Calculated properties

r2SCAN run on Y2Ti2Fe15 (R-3m) finished: ωp = 3.00 eV, square root of the mean-square Fermi velocity = 3.29 ×10⁵ m/s, ρλ = 21.4 ×10⁻¹⁶ Ω m², minimum plasma frequency = 2.90 eV, ωp,max = 3.18 eV, product of bulk resistivity and mean free path (ρ0λ) along the optimal axis = 19.1 ×10⁻¹⁶ Ω m²
r2SCAN run on RhIrO4 (Cmmm) finished: magnitude of ms(Ir) with SOC = 0.12 Bohr magnetons
r2SCAN run on Zr4GeSi3 (Pm) finished: mean atoms-in-molecules (AIM) charge on Zr = 1.34 e, mean atoms-in-molecules (AIM) charge on Ge = -1.36 e, mean atoms-in-molecules (AIM) charge on Si = -1.34 e
r2SCAN run on Ca2InRuO6 (C2/m) finished: average atomic basin volume of calcium from Bader analysis = 12.0 Å³, average atomic basin volume of indium from Bader analysis = 11.1 Å³, average atomic basin volume of ruthenium from Bader analysis = 9.7 Å³, average atomic basin volume of oxygen from Bader analysis = 13.0 Å³